{"formula": "amorphous SiO2 slab bearing 4.1 OH per square nanometer of surface", "case": "band of the antisymmetric C-H stretch of CH3 bonded to Si (6 modes per cell) at the reacting site after the step O-H* + SiMe3Cl → O-SiMe3* + HCl, cell area 1.5 nm²", "xc": "r2SCAN+rVV10", "remark": "one small patch, and a learned potential made the glass; the product may have lower forms", "mean internuclear distance r of the bonds taking part in the stretch [angstrom]": 1.095, "interatomic force constant along the bond axis, from the Cartesian Hessian [eV/Å²]": 30.0}
{"formula": "Si (001) (2×1 phase, H-capped elsewhere)", "case": "band of the symmetric Ge-Si stretch of Si bonded to two Cl and two Ge (mixed with the symmetric Si-Cl stretch of Cl bonded to Si; motion of the slab's own bonds; one mode per cell) at the reacting site after the step SiCl2(g) → SiCl2* (at the two atoms of one dimer (bare Ge and bare Ge)), cell area 2.4 nm²", "xc": "rev-vdW-DF2", "remark": "the product may have lower forms", "mean internuclear distance r of the bonds taking part in the stretch [angstrom]": 2.355}
{"formula": "β-Si3N4(0001) with 6.0 NH2/nm² and 6.0 NH/nm²", "case": "band of the Si-N stretch of NH2 bonded to Hf and Si (mixed with the motion of the slab's own bonds; one mode per cell) at the reacting site after the step N-H* + Hf(NEtMe)4 → N-Hf(NEtMe)3* + HNEtMe, cell area 1.5 nm²", "xc": "r2SCAN+rVV10", "remark": "the product may have lower forms", "mean internuclear distance r of the bonds taking part in the stretch [angstrom]": 1.757, "interatomic force constant along the bond axis, from the Cartesian Hessian [eV/Å²]": 17.1, "relative contribution of the named vibration to the band [%]": 59}
{"formula": "hydroxylated monoclinic HfO2(-111) slab carrying 2.3 bridging and 2.3 terminal OH groups per square nanometer", "case": "band of the O-H stretch of hydrogen-bonded OH bonded to two Hf (2 modes per cell) at the reacting site before the step O-H* + HfCl4 → O-HfCl3* + HCl, cell area 1.3 nm²", "xc": "PBEsol", "mean internuclear distance r of the bonds taking part in the stretch [angstrom]": 1.029}